DFT results

We ran r2SCAN+U shifted to the HSE06 gap on Li5MnBr8 in Cmmm and found that its computed onset energy in excess of the band gap Eg is 0.44 eV, its E_onset (direct absorption, α = 10/μm) is 1.82 eV, its linear absorption coefficient (direct transitions, 589 nm) is 13 per μm and its η_max of an ideal 0.5 μm thick solar cell (direct transitions only) is 23.4 %.
We ran r2SCAN shifted to the HSE06 gap on Y3InS6 in Pnnm and found that its computed onset energy in excess of the band gap Eg is 0.60 eV, its E_onset (direct absorption, α = 10/μm) is 3.42 eV, its linear absorption coefficient (direct transitions, 589 nm) is 0.17 per μm and its η_max of an ideal 0.5 μm thick solar cell (direct transitions only) is 12.2 %.
When SrMo(PO4)2 in P-1 is calculated with r2SCAN+U shifted to the HSE06 gap, the computed onset energy in excess of the band gap Eg is 0.03 eV, the E_onset (direct absorption, α = 10/μm) is 3.75 eV, the linear absorption coefficient (direct transitions, 589 nm) is 0.00 per μm and the η_max of an ideal 0.5 μm thick solar cell (direct transitions only) is 7.5 %.
We ran r2SCAN shifted to the HSE06 gap + spin-orbit coupling on lead(IV) sulfide in Pnnm and found that its computed onset energy in excess of the band gap Eg is 0.28 eV, its E_onset (direct absorption, α = 10/μm) is 1.46 eV, its linear absorption coefficient (direct transitions, 589 nm) is 18 per μm and its η_max of an ideal 0.5 μm thick solar cell (direct transitions only) is 22.7 %.
We ran r2SCAN shifted to the HSE06 gap on K2TcO4 in C2/m and found that its computed onset energy in excess of the band gap Eg is 0.88 eV, its E_onset (direct absorption, α = 10/μm) is 2.89 eV, its linear absorption coefficient (direct transitions, 589 nm) is 0.54 per μm and its η_max of an ideal 0.5 μm thick solar cell (direct transitions only) is 5.0 %.
We ran r2SCAN+U shifted to the HSE06 gap on MgNi4O8 in R-3m and found that its computed onset energy in excess of the band gap Eg is 0.28 eV, its E_onset (direct absorption, α = 10/μm) is 3.08 eV, its linear absorption coefficient (direct transitions, 589 nm) is 0.00 per μm and its η_max of an ideal 0.5 μm thick solar cell (direct transitions only) is 7.6 %.
When BaAg2SiTeS3 in Cm is calculated with r2SCAN+rVV10 shifted to the HSE06 gap, the computed onset energy in excess of the band gap Eg is 1.02 eV, the E_onset (direct absorption, α = 10/μm) is 3.33 eV, the linear absorption coefficient (direct transitions, 589 nm) is 0.00 per μm and the η_max of an ideal 0.5 μm thick solar cell (direct transitions only) is 5.0 %.
We ran r2SCAN+rVV10 shifted to the HSE06 gap on RbPdVS4 in I4/mcm and found that its computed onset energy in excess of the band gap Eg is 0.52 eV, its E_onset (direct absorption, α = 10/μm) is 2.81 eV, its linear absorption coefficient (direct transitions, 589 nm) is 0.00 per μm and its η_max of an ideal 0.5 μm thick solar cell (direct transitions only) is 8.4 %.
We ran r2SCAN+rVV10 shifted to the HSE06 gap on C20H8O6 in I4_1md and found that its computed onset energy in excess of the band gap Eg is 0.03 eV, its E_onset (direct absorption, α = 10/μm) is 3.03 eV, its linear absorption coefficient (direct transitions, 589 nm) is 0.00 per μm and its η_max of an ideal 0.5 μm thick solar cell (direct transitions only) is 8.3 %.
When NaCu2F6 in C2/m is calculated with r2SCAN shifted to the HSE06 gap, the computed onset energy in excess of the band gap Eg is 0.11 eV, the E_onset (direct absorption, α = 10/μm) is 1.04 eV, the linear absorption coefficient (direct transitions, 589 nm) is 0.00 per μm and the η_max of an ideal 0.5 μm thick solar cell (direct transitions only) is 17.2 %.
We ran r2SCAN shifted to the HSE06 gap on Ca4N2Se in Cmcm and found that its computed onset energy in excess of the band gap Eg is 0.23 eV, its E_onset (direct absorption, α = 10/μm) is 2.55 eV, its linear absorption coefficient (direct transitions, 589 nm) is 1.4 per μm and its η_max of an ideal 0.5 μm thick solar cell (direct transitions only) is 19.4 %.
When Pb2MgTeO8 in Cmmm is calculated with r2SCAN shifted to the HSE06 gap, the computed onset energy in excess of the band gap Eg is 0.56 eV, the E_onset (direct absorption, α = 10/μm) is 3.23 eV, the linear absorption coefficient (direct transitions, 589 nm) is 1.7 per μm and the η_max of an ideal 0.5 μm thick solar cell (direct transitions only) is 15.1 %.